[DFT-PBE] RhCo (space group R-3m, No. 166), (10-10)-oriented surface, 4.6 Å film: work function = 4.74 eV
[DFT-PBE] NiCuAl (space group P3m1, No. 156), (11-20)-oriented surface, 4.0 Å film: work function = 4.48 eV
[DFT (LDA)] ordered NiGe0.5Si0.5 (space group P21, No. 4), (100)-oriented surface, 9.1 Å film: work function = 4.85 eV
[DFT-PBE] NaCrSSe (space group R3m, No. 160), (11-20)-oriented surface, 5.5 Å film: work function = 4.06 eV
[DFT-PBEsol] ThHg2, (11-20) film, about 7 Å thick, with Zn for the outermost Hg: work function = 3.69 eV
[DFT-PBE] rock-salt LaAs (space group Fm-3m, No. 225), (001)-oriented surface, 6.2 Å film (remark: doubtful): work function = 3.33 eV
[DFT-PBEsol] Zr2Sn2S5Se3, 2D form (remark: doubtful): work function = 6.03 eV
[BLYP] Zr3WRu2Si3 (space group Amm2), (010) surface, 11.9 Å film: work function = 3.22 eV